Calculated properties

Calculations on MnLi₂Cl₄ (No. 121) (ε_biax = +2.4% in the (001) plane) with HSE06 yield a highest spin moment of any atom of 4.290 μB.
Calculations on CuCo₅Ti₆ (No. 71) with MACE-MPA-0 (machine-learned potential) yield a V/N of 13.4 Å^3/atom.
With EAM (force field), we obtain for Co2Au6Ni (Fmmm) a V/N of 15.0 Å^3/atom.
With GLLB-SC, we obtain for Si₂C₃ (No. 12) (uniaxial [100] strain of +2%, laterally clamped) a calculated minimum direct band gap of 2.287 eV.